Calculations on [Hf(HO2)(O2)(OH)3(H2O)]²⁻ dissolved in water (pentagonal bipyramidal, singlet, ligand bound by 3 O, protonated at O; ligand, in any protonation state: peroxide) with B3LYP-D4/C-PCM with 12 explicit outer waters yield an average Hf–O(ligand) bond length of 2.136 Å, a mean Hf–O(hydroxido) bond length of 2.118 Å, a mean Hf–O(water) bond distance of 2.366 Å, a H-bond count with outer waters (solute as donor) of 4 and a n_HB accepted from outer-shell waters of 11.